Simulation summary

crystal; case; functional; Bi–O(ligand) distance [Å]; shortest Bi–O(water) distance [Å]; longest Bi–OH2 bond length [Å]
Bi(H3SiO4)(H2O)7²⁺ (aq); "dodecahedral, singlet, ligand bound by 1 O, protonated at O ×3; ligand, in any protonation state: silicate"; B3LYP-D4/C-PCM with no outer waters; 2.204; 2.529; 2.710